crystal	space group	case	method	result	measured
SrAuAs	#194	-	r²SCAN	atomic volume 24.8 Å³/atom	-
Sc8Sb4Te3	C2/m	-	r²SCAN	mass density 5.15 g/cm^3; energy above the convex hull of competing phases 142 meV per atom; E_coh per atom 4.32 eV per atom; DOS(E_F) 0.57 per eV per atom	-
β-SiB3	-	interstitial Al atom (Al_i)	r²SCAN, against HSE06's band edges	deepest defect level measured from the nearest band edge 1.02 eV	-
Mn2Al3	P4132	-	r²SCAN	atomic volume 14.0 Å³/atom	-
Cu3As	#221	(111)-oriented surface	r²SCAN	hydrogen adsorption energy calculated with the r²SCAN functional -0.55 eV; oxygen adsorption energy calculated with the r²SCAN functional 0.67 eV; E_ads(H) − E_ads(O) (r2SCAN) -1.22 eV	-
FeCoGe4	I422	-	r²SCAN	atomic volume 14.2 Å³/atom	-
La2CrO6	C2/c	(20-1) surface	HSE06, as a correction to r²SCAN	E_vac − E_C (HSE06) 3.84 eV; HSE06 ionisation potential (IP) 7.38 eV	-
lorándite TlAsS2	-	-	r²SCAN+rVV10	compression modulus 22 GPa	-
eta-phase Ti4Fe2O	-	-	HSE06	heat of formation -0.85 eV per atom	-
Cu2ZnSnTe2Se2	#5	-	HSE06 with spin-orbit coupling	calculated electronic band gap 0.45 eV	-
Ba2ZnSe3	#62	(111)-oriented surface	r²SCAN+rVV10	specific surface energy 0.64 J m-2	-
Gd3Al2	P42/mnm	-	r²SCAN	mass density 6.58 g/cm^3; energy above the convex hull of competing phases -45 meV per atom; E_coh per atom 4.26 eV per atom; DOS(E_F) 0.52 per eV per atom	Gd3Al2 (phase not stated): density 6.549 g/cm³ (X-ray density)
Ba2CrN3	#64	-	r²SCAN	magnetic moment 0.00 μ_B/atom	-
Ca16Bi31AsO64	#8	-	r²SCAN+rVV10	magnetic moment 0.00 μ_B/atom	-
Ni7Pt3	#25	double counting: fixed, kelvin: 600	r²SCAN+DMFT at 600 K with a fixed double counting	relative DMFT spectral weight of the magnetic ions at the poorer gap edge (taken as 0 for no gap or a gap set by a wide band) 0.00 %	-
Pd3Hg	#139	(001)-oriented surface	r²SCAN	specific surface energy 1.42 J m-2	-